Compound, Symmetry, System, Functional, Remark, Result, experimental value
Mg6SSe5, #146, -, r2SCAN+D3(BJ), -, calculated smallest direct gap 3.501 eV, -
germanium monoxide, -, two-dimensional crystal, revPBE, -, electron affinity 2.73 eV, -
calcium trisulfide, #25, -, DFT-PBEsol, -, mean Fermi velocity 13.45 10⁵ m/s, -
WSeTe, #187, -, PBE+D3(BJ), -, calculated band gap 0.73 eV, -
wurtzite ZnO, P63mc, +2% uniaxial strain along [11-20], PET-MAD-S 1.6 (machine-learned potential), -, "energy relative to the unstrained cell 1.568 meV/atom; uniaxial stress, positive in tension 2.217 GPa", -
AlGa2LuO6, #146, "R3 site ordering, fraction of unlike pairs = 23%", PBE+D3, doubtful: it includes the strain energy of another functional's geometry, formation energy -2.53 eV/atom, -
hafnium ditelluride, #164, (0001) in-plane biaxial strain of -2%, rev-vdW-DF2, -, volume 30.3 Å³/atom, -
RhIr, #164, -, vdW-DF-cx, -, density of states within about 0.2 eV of the Fermi level 1.433 states/eV per atom, -
α-quartz germanium dioxide, -, -, GW (G₀W₀@PBE), -, calculated smallest direct gap 5.797 eV, "band gap = 6.6 eV (hexagonal, quartz type)"
Cu3TaTi2, #156, at 10 GPa, DFT-PBEsol, -, density of states within about 0.2 eV of the Fermi level 0.986 states/eV per atom, -
Ni7Fe3Mn2, #69, -, MEAM (force field), -, volume 11.5 Å³/atom, -
hcp Ir, P63/mmc, -, PET-OMat-S (machine-learned potential), -, shear modulus (Hill average) 121.7 GPa; Young's modulus (Hill average) 325.6 GPa; energy relative to the fcc structure 80.99 meV/atom, "Ir (Fm-3m): shear modulus = 214 GPa, Young's modulus = 520 GPa (291 K)"
PbFCl-type samarium oxychloride, -, -, hybrid DFT (HSE06), -, magnetic moment 1.67 μB/atom, -
kesterite copper zinc silicon sulfide, -, -, DFT-PBEsol, -, density 4.096 g/cm³; mean distance to the nearest neighbour 2.209 Å; lattice constant a 5.232 Å; lattice constant c 10.33 Å; mean distance from the S site to its 4 nearest neighbours 2.258 Å, "Cu2ZnSiS4 (orthorhombic wurtz-stannite, Pmn21): density = 3.94 g/cm³ (observed)"
Ni2PtTeO6, #146, [11-20] axis strained uniaxially by -1.6%, MACE-MPA-0 (machine-learned potential), -, volume 11.8 Å³/atom, -
Sb3B5N8, #25, -, vdW-DF-cx, doubtful: it includes the strain energy of another functional's geometry, formation energy -0.06 eV/atom, -
Co2P2S3Se3, #146, -, r2SCAN+rVV10, -, volume 19.0 Å³/atom, -
TiZrGe2, #51, "under biaxial strain of +2% in the (001) plane, other dimensions fixed", MACE-MPA-0 (machine-learned potential), doubtful, "energy relative to the unstrained cell 15.05 meV/atom; mean in-plane stress, positive in tension 6.323 GPa", -
ZrSn2PtSe8, -, "sheet, +0.75% biaxial strain in its plane", DFT-PBE, -, calculated smallest direct gap 0.373 eV, -
PdTiSi2, #26, -, DFT-PBE, -, density of states within about 0.4 eV of the Fermi level 0.537 states/eV per atom, -
ZrHf3N4, #221, -, PET-OMat-S (machine-learned potential), -, shear modulus (Hill average) 133.8 GPa; Young's modulus (Hill average) 340.9 GPa; elastic constant C11 513.3 GPa; elastic constant C12 120.9 GPa; elastic constant C44 103.1 GPa; Poisson's ratio (Hill average) 0.274, -
MoTi2N3, #71, -, DFT-PBEsol, -, density of states within about 0.2 eV of the Fermi level 0.455 states/eV per atom, -
LiPtF6, R-3, -1% uniaxial strain along [0001], MACE-MPA-0 (machine-learned potential), -, volume 13.7 Å³/atom, -
SnGeSi2O8, #143, (0001) in-plane biaxial strain of +2.4%, revPBE+D3(BJ), -, calculated smallest direct gap 3.646 eV, -